Simulation summary

crystal; case; functional; Mn IAO atomic charge [e]; total IAO partial charge on acetate [e]; mean q_IAO per H₂O ligand [e]; max q_IAO(H) [e]; N_α − N_β on Mn
[Mn(C₂H₃O₂)(H₂O)₅]²⁺ in aqueous solution; "octahedral, quintet, ligand bound by 1 carboxyl O; ligand, in any protonation state: acetate"; ωB97M-V/SMD//B3LYP-D4 with no outer waters; 1.75; -0.46; 0.14; 0.458; 3.88